Computed values

| Formula | Space group | Method | Wire-grid polarisation extinction ratio for 193 nm light [dB] | Pass-axis transmittance of the wire grid at 193 nm [%] |
|---|---|---|---|---|
| Y3As2S | #71 | Meep, on r²SCAN+rVV10 | 25.5 | 28 |
| Al5Mn3 | #123 | Meep, on r²SCAN | 15.1 | 31 |
| MoSi2O6 | #15 | Meep, on r²SCAN+U with the gap of HSE06 | 10.1 | 53 |
| Mg2GeSiN4 | Pc | Meep, on r²SCAN with the gap of HSE06 | 9.2 | 40 |
| AlGaMg | #62 | Meep, on r²SCAN | 3.7 | 27 |
| Bi2PdNd | #129 | Meep, on r²SCAN+rVV10 | 18.3 | 29 |
| AgNiTh | #63 | Meep, on r²SCAN | 14.9 | 27 |
| ScSbO4 | #65 | Meep, on r²SCAN+rVV10 with the gap of HSE06 | 6.4 | 63 |
| Ir3Ni | #139 | Meep, on r²SCAN+rVV10 | 10.9 | 27 |
| NiSc | #221 | Meep, on r²SCAN | 8.6 | 25 |
| beta-V4As3 | - | Meep, on r²SCAN | 21.5 | 31 |
| Er2K2B2TeO10 | #14 | Meep, on r²SCAN with the gap of HSE06 | 7.1 | 63 |